According to DFT (PBEsol), Pb2Pd [#140] has a ΔE_f of -0.22 eV/atom.
According to HSE06 hybrid DFT, Ni5Ir [#65] (ε_biax = -0.75% in the (010) plane) (remark: doubtful: the cell isn't fully relaxed) has a magnetization M of 0.91 Bohr magnetons per atom.
At the DFT (PBEsol) level, AlB4N5 [#160] shows a polycrystalline shear wave velocity of 8.373 km/s and a Debye temperature from elastic wave velocities of 1456 K.
According to MACE-MPA-0 (machine-learned potential), ordered InGaS2.5Se0.5 [#5] (-4.5% [100] uniaxial strain) has a strain energy of 9.240 meV atom⁻¹ and a uniaxial stress σ (positive in tension) of -3.142 GPa.
At the r2SCAN meta-GGA level, CuSnAs [P63mc] (remark: without LO-TO splitting) shows an ω_max(Γ) of 220 1/cm.
At the r²SCAN+D3(BJ)-ATM level, CdRb2F4 [#139] shows a volume per atom of 19.1 Å³/atom.
According to PET-OMat-S (machine-learned potential), beta1-AlCu3 [#225] (ε_biax = +2% in the (111) plane) (remark: without LO-TO splitting) has an ω_max(Γ) of 291 1/cm.
According to DFT (PBEsol), CuTiHf [#123] has a product of resistivity and electron mean free path along the c direction of 28.65 10⁻¹⁶ Ω m², a polycrystalline Poisson's ratio ν (Hill average) of 0.309, an aggregate compressional wave velocity V_P of 4.638 km/s, a polycrystalline shear wave velocity of 2.438 km/s and a Debye temperature from elastic wave velocities of 319.0 K.
According to DFT (PBEsol), Ga2In4P5As [#156] (remark: without LO-TO splitting) has an ω_max(Γ) of 358 1/cm.
At the HSE06 hybrid DFT level, ZnCd2SnO4 [#74] shows a ΔE_f of -0.94 eV/atom.
According to MS1, Sc3C2 [#164] (at p = 10 GPa) has a volume per atom of 14.1 Å³/atom.
At the DFT (PBEsol) level, MoNb7Ta4 [#139] shows a volume per atom of 17.3 Å³/atom.
According to rev-vdW-DF2, GaAu2Mg2 [#12] has a N(E) within ~0.4 eV of E_F of 0.285 states/eV per atom.
At the HSE06 hybrid DFT level, ordered Sn0.375Si0.125Ge0.5 [#8] (-1.5% [001] uniaxial strain) shows a theoretical VBM–CBM gap of 0.00 eV.
According to DFT (PBEsol), Zr2CB [#99] has a ΔE_f of -0.66 eV/atom.
At the DFT (PBEsol) level, NbVB4 [Pmma] (2 + 2 superlattice) shows a volume per atom of 8.4 Å³/atom.
At the PET-MAD-S 1.6+D3(BJ) (machine-learned potential) level, Te4Sb3AsCl4 [Cm] (remark: without LO-TO splitting) shows an ω_max(Γ) of 244 1/cm.
At the DFT (PBEsol) level, rubidium pentafluoroantimonate (Rb2SbF5) [#63] shows a direction-averaged optical dielectric constant of 2.420 and a n_avg (long-wavelength limit, mean over directions) of 1.556.
According to HSE06 hybrid DFT, Ru2YCaSi2 [#99] has a theoretical VBM–CBM gap of 0.00 eV.
According to HSE06 hybrid DFT, pyrochlore V2Lu2O7 [#227] (-1.2% [110] uniaxial strain) has a volume per atom of 10.9 Å³/atom.
According to r²SCAN+SOC, Zn2La2PSbO2 [#99] (-1.5% [100] uniaxial strain) has a volume per atom of 19.6 Å³/atom.
At the PET-OMAD-S (machine-learned potential) level, GaSc2N3 [#164] shows a B_0 of 206 GPa.
According to WC, AgScF4 [#123] has an electron band mass of 0.60 m0.
According to DFT (PBEsol), SnHgSr [#186] (uniaxial ε_[0001] = +2%, ε_⊥ = 0) (remark: without LO-TO splitting) has an ω_max(Γ) of 134 1/cm.